Computed values

| formula | space group | method | computed band gap [eV] |
|---|---|---|---|
| triclinic C12H18Cd2Cl4N6Te2 | P-1 | r²SCAN+D4 | 2.14 |
| tetragonal LaSc2ZnN | P4/mmm | HISS | 0.00 |
| tetragonal CoNi3Al2 | P4mm | DFT-LDA | 0.00 |
| cubic K3TeO4F | P-43m | HSEsol | 5.06 |